DFT results

silver (Ag), neutral interstitial O (O_i), 27-atom supercell, referenced to the pure elements by WC (remark: doubtful: it includes the strain energy of another functional's geometry) => defect formation enthalpy ΔHf 0.22 eV
LiSrTiH6 (space group F-43m), neutral Sr vacancy, 36-atom cell, from the pure elements by PET-OMat-S+D3(BJ) (machine-learned potential) => defect formation enthalpy ΔHf 1.82 eV
ordered LuTa0.5Nb0.5O4 (space group P2), neutral interstitial Cu (Cu_i), 24-atom supercell, referenced to the pure elements by MACE-MPA-0+D3(BJ) (machine-learned potential) => defect formation enthalpy ΔHf 3.90 eV
Ta3WC2 (space group P3m1), neutral C vacancy (V_C) (next to 6 Ta), 24-atom supercell, referenced to the pure elements by SevenNet-0 (machine-learned potential) => defect formation enthalpy ΔHf 1.95 eV